Simulation summary

Crystal  Symmetry  System  Functional  Result
monoclinic InAl3AsBi3  Cm  biaxially strained by -1.2% in the (001) plane  DFT (r2SCAN)  distance from aluminum to the furthest atom in its first coordination sphere 2.823 Å; out-of-plane strain ε⊥ for the (001) orientation 0.999 %
monoclinic indium gallium aluminum oxide (InGa2AlO6)  Cm  biaxially strained by -0.8% in the (001) plane  DFT (PBEsol)  distance from aluminum to the furthest atom in its first coordination sphere 1.802 Å; out-of-plane strain ε⊥ for the (001) orientation 0.512 %
Ce2Al2GeSi  Imm2  +1% uniaxial strain along [001]  DFT (PBE)  distance from aluminum to the furthest atom in its first coordination sphere 2.482 Å; average transverse strain -0.319 %
monoclinic indium gallium aluminum nitride (In2GaAlN4)  Cm  biaxially strained by +2% in the (001) plane  DFT (PBE)  distance from aluminum to the furthest atom in its first coordination sphere 2.014 Å; out-of-plane strain ε⊥ for the (001) orientation -1.606 %
monoclinic zinc aluminum vanadium oxide (Zn4AlVO8)  P2/m  +0.8% axial strain in the [001] direction  DFT (PBE)  distance from aluminum to the furthest atom in its first coordination sphere 1.958 Å; average transverse strain -0.176 %
Ag3Cu4Al5  Cmm2  -  DFT (PBEsol)  distance from aluminum to the furthest atom in its first coordination sphere 3.198 Å
orthorhombic gallium aluminum nitride (GaAlN2)  Pmn21  -1.2% axial strain in the [100] direction  DFT (PBE)  distance from aluminum to the furthest atom in its first coordination sphere 1.918 Å; average transverse strain 0.279 %
GaAlNP  Pmc21  -0.75% biaxial strain in the (001) plane  DFT (PBEsol)  distance from aluminum to the furthest atom in its first coordination sphere 1.899 Å; out-of-plane strain ε⊥ for the (001) orientation 0.373 %
orthorhombic intermetallic IrCu2Al3  Cmmm  -  DFT (r2SCAN)  distance from aluminum to the furthest atom in its first coordination sphere 2.988 Å
η2-CuAl  C2/m  biaxially strained by +1% in the (001) plane  DFT (r2SCAN)  distance from aluminum to the furthest atom in its first coordination sphere 3.066 Å; out-of-plane strain ε⊥ for the (001) orientation -0.691 %
monoclinic yttrium indium aluminum nitride (YIn2Al2N5)  Cm  +2% axial strain in the [010] direction  DFT (PBE)  distance from aluminum to the furthest atom in its first coordination sphere 2.004 Å; average transverse strain -0.589 %
orthorhombic indium aluminum phosphide (In3AlP4)  Amm2  -1% axial strain in the [010] direction  DFT (PBE)  distance from aluminum to the furthest atom in its first coordination sphere 2.456 Å; average transverse strain 0.265 %
orthorhombic Al4InAs4Sb  Imm2  -  DFT-LDA  distance from aluminum to the furthest atom in its first coordination sphere 2.610 Å
monoclinic intermetallic AgCuAl3  P2/m  +1% axial strain in the [100] direction  DFT (PBEsol)  distance from aluminum to the furthest atom in its first coordination sphere 3.016 Å; average transverse strain -0.274 %
Ta2GaAl  Pmmm  -0.75% biaxial strain in the (001) plane  DFT (PBEsol)  distance from aluminum to the furthest atom in its first coordination sphere 2.848 Å; out-of-plane strain ε⊥ for the (001) orientation 0.353 %
monoclinic intermetallic Al3AgSn  Cm  under an applied pressure of 5 GPa  DFT (PBEsol)  distance from aluminum to the furthest atom in its first coordination sphere 3.142 Å; change in cell volume -5.806 %